Calculated properties

We ran HSE06 on r2SCAN geometries on a Ga atom (neighbours O at 1.83, 1.86, 1.87 and 2.16 Å; nearest metal Zn at 2.70 Å; 1.83 Å from the defect) at an O vacancy (charge +1; the missing O was bonded to 1 Ga and 2 Zn; nearest metals Zn at 1.8 Å, Ga at 1.8 Å, Zn at 2.3 Å, Zn at 2.6 Å and Zn at 3.2 Å) in amorphous InGaZnO4 (remark: a learned potential made the glass; it may ionize in a larger cell; this form is never the stable one in HSE06) and found that its s-channel spin population in the atom's projector augmented-wave sphere is 0.042 electrons, its α minus β p-electron population in the atom's PAW sphere is 0.052 electrons and its l = 2 spin population in the atom's PAW augmentation sphere is 0.013 electrons.